First-principles data

RPBE//rev-vdW-DF2 gives C₂H₅(ads) → CH₃CH(ads) + H(ads) on tetragonal MoSi₂(110) (Mo/Si termination) (remark: not checked against measurements) a reaction energy (each species adsorbed separately) of 0.10 eV.
RPBE//rev-vdW-DF2 gives scission of surface-bound Ir(CH₂CHCH₂)₂ into surface-bound Ir(CH₂CHCH₂) and CH₂CHCH₂ on Ir(111) (remark: this method puts whole depositions too far uphill) a reaction energy (each species adsorbed separately) of -0.45 eV.
optB88-vdW//rev-vdW-DF2 gives Ti(NH₂)F* → Ti(NH₂)* + F* on N/Ti-terminated TiN(100) (remark: this method puts whole depositions too far uphill) a reaction energy (each species adsorbed separately) of 1.58 eV.
RPBE//rev-vdW-DF2 gives the reaction CH3C(C)CH* → CH2C(C)CH* + H* on Ru(10-15) (remark: not checked against measurements) a reaction energy (each species adsorbed separately) of 0.40 eV.